Simulation summary

With r2SCAN+rVV10, we obtain for AlPa3 (I4/mmm, No. 139) a K_0 of 102 GPa.

Calculations on rock-salt CaS (Fm-3m) with r²SCAN yield a K_0 of 61 GPa. Experimentally, it has a bulk modulus of 56.7 GPa (298 K, isothermal).

Calculations on Au2InSc (Fm-3m, No. 225) with GGA-PBEsol yield a K_0 of 121 GPa.